CuIn3P2Te2 [Fmm2] was studied in r²SCAN, where its net magnetization equals 0.00 μ_B/atom.

O24 Os1 Sn11 [Pmmm, No. 47] was studied in r²SCAN, where its mean atomic volume equals 12.0 A^3/atom.